Q: What does DFT (LDA) give for SnGe₄C (#8)?
A: The N(E) within ~0.4 eV of E_F is 0.124 states/eV per atom.

Q: What does EV93 give for Mo₃Cr₃Ge₂ (#155) (1 + 1 superlattice)?
A: The N(E) within ~0.4 eV of E_F is 0.681 states/eV per atom.

Q: What does optB86b-vdW give for NiCoZrHf (#38)?
A: The N(E) within ~0.4 eV of E_F is 0.791 states/eV per atom.

Q: What does DFT (LDA) give for CrFe2Ru (I-4m2)?
A: The N(E) within ~0.4 eV of E_F is 1.451 states/eV per atom and the maximum atom-resolved spin moment is 0.000 μB.

Task: estimate the DFT-HSE06 result for Al₈Fe₂CoMn (#123) (1 + 1 superlattice).
Answer: N(E) within ~0.4 eV of E_F 0.076 states/eV per atom, spin polarization near the Fermi level -18.90 % and maximum atom-resolved spin moment 1.437 μB

Q: What does DFT-PBEsol give for PdCoSi₂ (#31) (2 + 2 superlattice)?
A: The N(E) within ~0.4 eV of E_F is 0.337 states/eV per atom.

Task: estimate the DFT-PBEsol result for InAgSe₂ (#31).
Answer: N(E) within ~0.4 eV of E_F 0.102 states/eV per atom

Q: What does LAK give for Sn₂Hf (#63)?
A: The N(E) within ~0.4 eV of E_F is 0.338 states/eV per atom.

Q: What does DFT-r2SCAN give for Cu₂Zr₈AsP (#89) (1 + 1 superlattice)?
A: The N(E) within ~0.4 eV of E_F is 0.841 states/eV per atom.

Task: estimate the WC result for VNbC₂ (#123) (1 + 1 superlattice).
Answer: N(E) within ~0.4 eV of E_F 0.524 states/eV per atom

Q: What does DFT-PBEsol give for SnGaIr₂ (#187)?
A: The N(E) within ~0.4 eV of E_F is 0.479 states/eV per atom.

Task: estimate the r2SCAN+rVV10 result for Zr₆Ge₂N (#162).
Answer: N(E) within ~0.4 eV of E_F 0.761 states/eV per atom

Task: estimate the DFT-r2SCAN result for Y₂N (#186).
Answer: N(E) within ~0.4 eV of E_F 0.776 states/eV per atom

Q: What does r2SCAN+D3(BJ)-ATM give for Ba2Sr2Hg3Ga (Pmm2) (1 + 1 superlattice)?
A: The N(E) within ~0.4 eV of E_F is 0.785 states/eV per atom.

Q: What does WC give for CoIrGe (#129)?
A: The N(E) within ~0.4 eV of E_F is 1.085 states/eV per atom, the spin polarization near the Fermi level is -39.02 % and the maximum atom-resolved spin moment is 1.068 μB.

Q: What does r2SCAN+rVV10 give for Ir₂Ti₂SiGe (#31)?
A: The N(E) within ~0.4 eV of E_F is 0.622 states/eV per atom.

Q: What does AM05 give for Ru₂ZrSiGe (#123) (1 + 1 superlattice) (remark: doubtful: the k-mesh, or the interpolation on it, may be too coarse)?
A: The N(E) within ~0.4 eV of E_F is 0.487 states/eV per atom.

Task: estimate the DFT-HSE06 result for Mn₂WReTa₄ (#25).
Answer: N(E) within ~0.4 eV of E_F 0.345 states/eV per atom

Task: estimate the v2-sregTM result for MgAgCaSr (#6) (1 + 1 superlattice).
Answer: N(E) within ~0.4 eV of E_F 0.776 states/eV per atom

Q: What does DFT-PBEsol give for NbHfMgC (#13) (2 + 2 superlattice)?
A: The N(E) within ~0.4 eV of E_F is 0.589 states/eV per atom.

Q: What does DFT-HSE06 give for Al₂Cu₂Ni₂ZrHf (#156) (1 + 1 superlattice)?
A: The N(E) within ~0.4 eV of E_F is 0.364 states/eV per atom.

Q: What does MS1 give for GaMn₂Zr₂GeC₂ (#156) (2 + 2 superlattice)?
A: The N(E) within ~0.4 eV of E_F is 0.399 states/eV per atom, the spin polarization near the Fermi level is -25.48 % and the maximum atom-resolved spin moment is 1.683 μB.

Q: What does rMS-RPBEl give for L12 SnPt₃ (#221)?
A: The N(E) within ~0.4 eV of E_F is 0.345 states/eV per atom.

Q: What does DFT (LDA) give for InScSe₂ (#160)?
A: The N(E) within ~0.4 eV of E_F is 0.149 states/eV per atom.